Simulation summary

At the DFT (LDA) level, MoGeSi in Cm shows a mean Mo-site bond distance (CN = 10) of 2.640 angstrom. At the SevenNet-0 (machine-learned potential) level, Sr2TiNbO6 in P4/mmm (+1% biaxial strain in the (001) plane) shows a strain energy of 2.534 meV per atom and a mean biaxial stress (tension positive) of 3.046 GPa. At the DFT-PBE level, Ta2VMn in P2/m, No. 10 (+2% equibiaxial strain in (001), other strain components zero) shows a mean nearest-neighbour (NN) spacing of 2.666 angstrom, a shortest Mn nearest-neighbour distance of 2.655 angstrom and a distance from manganese to the furthest atom in its first coordination sphere of 3.203 angstrom. At the DFT-HSE06 level, a nanosheet of C (remark: doubtful) shows a work function of 4.27 eV.